Simulation summary

At the DFT (LDA) level, ordered SnW$_{0.5}$Mo$_{0.5}$S$_{4}$ (P-6m2) shows a calculated HOMO-LUMO energy gap ΔE$_{HL}$ of 0.000 eV. According to r²SCAN+SOC, Cd$_{6}$SSe$_{4}$Te (C2) (remark: doubtful: it includes the strain energy of another functional's geometry) has an enthalpy of formation of -0.73 eV atom⁻¹. According to DFT-HSE06, Sb substituting for Sn (next to 1 Ge, 1 Si and 2 Sn) in Sn3Ge3Si2 (Pm) (1 in 12) (remark: doubtful: it includes the strain energy of another functional's geometry) has a ΔE$_{sub}$ of 0.19 eV. According to DFT-HSE06, Pb substituting for In (next to 4 As) in In2Al5P2As5 (Cm) (1 in 6) has a calculated largest E$_{g}$ near the Fermi energy of 1.137 eV and a calculated HOMO-LUMO energy gap ΔE$_{HL}$ of 0.000 eV. At the PET-OMAD-S (machine-learned potential) level, Ge$_{4}$Hf$_{2}$Ti$_{3}$ (P2$_{1}$/c) (remark: without LO-TO splitting) shows a highest Γ-point phonon frequency of 314 cm⁻¹. According to mBEEF, a S-for-Se substitution (3-fold site) in a sheet of SbSe$_{2}$ (1 in 48) has a valence band maximum below the vacuum level of 5.47 eV. According to DFT-r2SCAN, C$_{16}$Ca$_{7}$Mg (Fmmm) has a m$_{e}$* of 0.50 m0. At the HSE12s level, the (010) facet of As$_{3}$B$_{2}$In$_{2}$P (Cm) (9.3 Å film) shows a calculated E$_{g}$ of 0.82 eV. At the HISS level, an isolated sheet of F$_{2}$I$_{2}$O$_{6}$Sn shows a valence band maximum below the vacuum level of 8.79 eV. At the PET-OMat-S+D3(BJ) (machine-learned potential) level, the (001) facet of Cs$_{2}$H$_{2}$Pd (Pnnm) (8.1 Å film) shows a surface energy per unit area of 0.25 J m⁻². At the DFT-PBEsol level, the (110) facet of Au$_{3}$GaMg$_{4}$ (P4/mmm) (6.9 Å film) shows a surface energy per unit area of 0.88 J m⁻². According to DFT (LDA), a S-for-Ge substitution (site 1 of 3) in ordered Si$_{0.5}$Ge$_{0.5}$ (P3m1) (1 in 12) has a ΔE$_{sub}$ of 0.65 eV. At the DFT-HSE06 level, Hf substituting for Ti in TiRhAs (Pnma) (1 in 8) (remark: doubtful: the average over energy may be far from the value at the Fermi level itself, and can even change the other way) shows a DOS near E$_{F}$ (about ±0.4 eV) of 0.213 states/eV per atom. According to DFT-PBEsol, a Cu-for-In substitution in AgInSe$_{2}$ (silver indium selenide) (R-3m) (1 in 7) has a ΔE$_{sub}$ of 1.52 eV. At the DFT-HSE06 level, a neutral H vacancy in H2ZnSO5 (C2/c) (36-atom cell, from the pure elements) shows a formation enthalpy of 3.44 eV. At the r²SCAN+D3(BJ) level, a Pd-for-Nb substitution in 2H-niobium diselenide (1 in 8) shows a lattice constant a of 3.439 Å, a c lattice constant of 12.90 Å, a mean dopant-site bond length (CN = 6) of 2.636 Å and a volume change per atom of -1.077 %. At the WC level, a neutral Sc vacancy (site 7 of 7) in Sc14HfTi (Amm2) (32-atom cell) shows a DOS near E$_{F}$ (about ±0.4 eV) of 1.692 states/eV per atom. According to DFT-HSE06, the (11-20) facet of BaIrNiZn (R3m) (4.3 Å film) has a calculated E$_{g}$ of 0.00 eV. According to DFT-PBEsol, Pd substituting for Co in ZrCo2BSi (I4mm) (1 in 10) has a DOS near E$_{F}$ (about ±0.4 eV) of 0.540 states/eV per atom. At the HSE06+D3(BJ) level, S$_{6}$Sn$_{2}$Ta (C2/m) (remark: doubtful: it includes the strain energy of another functional's geometry) shows an enthalpy of formation of -0.76 eV atom⁻¹. At the SCAN+rVV10 level, a neutral Rh-on-Zr antisite in HfZrMoRh (F-43m) (32-atom cell) shows a DOS near E$_{F}$ (about ±0.4 eV) of 0.659 states/eV per atom. According to DFT-HSE06, Cd$_{4}$Hg$_{3}$S$_{6}$Se (P1) has a calculated largest E$_{g}$ near the Fermi energy of 1.116 eV and a calculated HOMO-LUMO energy gap ΔE$_{HL}$ of 1.116 eV. According to MACE-MPA-0 (machine-learned potential), Ni substituting for Co (next to 4 Co, 4 Ru and 4 Ta) in Ta2Ru3Co3 (P4mm) (1 in 12) has a ΔE$_{sub}$ of -0.36 eV. According to DFT-HSE06, Sn substituting for Ga (4-fold site) in YRh2Ga2 (Cmme) (1 in 12) has a DOS near E$_{F}$ (about ±0.4 eV) of 0.386 states/eV per atom. At the DFT-r2SCAN level, a neutral Ru antisite on the Sn site in IrRuSnTi (I-4m2) (32-atom cell, from the pure elements) shows a formation enthalpy of 1.22 eV. At the DFT-HSE06 level, W substituting for Mn in MnB2 (P6/mmm) (1 in 8) (remark: not the ground state) shows a DOS near E$_{F}$ (about ±0.4 eV) of 0.211 states/eV per atom, a near-E$_{F}$ spin polarization of 35.41 %, a total magnetization of the cell of 22.28 Bohr magnetons and a largest local magnetic moment (spin contribution) of 3.440 Bohr magnetons. At the DFT-r2SCAN level, a neutral vacancy on the Sn sublattice in CuPtSn$_{2}$Zn$_{3}$ (P6$_{3}$/mmc) (42-atom cell, from the pure elements) shows a formation enthalpy of 1.03 eV. According to AM05, CaN$_{2}$SrZn (I4mm) (remark: doubtful) has a hole conductivity effective mass (directional harmonic mean) of 0.752 m0. At the DFT-r2SCAN level, Cu$_{2}$Mg (P6$_{3}$/mmc) shows a lattice constant a of 4.926 Å and a c lattice constant of 8.013 Å. At the DFT-r2SCAN level, the (110) facet of SeSnTe (C2/m) (3.8 Å film) shows a calculated minimum direct energy gap of 1.549 eV. According to PET-OMat-S+D3(BJ) (machine-learned potential), Cs2HfBrCl4I (I4mm) has an enthalpy of formation of -2.15 eV atom⁻¹. According to TM, the (001) facet of Ag$_{3}$Au (Cmcm) (7.1 Å film) (remark: doubtful: it includes the strain energy of another functional's geometry) has a surface energy per unit area of 1.23 J m⁻².